{"formula": "Cu3AsTe3Se", "sg": "R3m", "case": "(0001) surface", "xc": "RPBE", "remark": "on the Cu3As side of (0001), next to As and Cu, at a higher saddle than the lowest, with the bond at 1.80 Å", "transition-state energy ETS for dissociative adsorption of O2 with the RPBE functional [eV]": 0.64}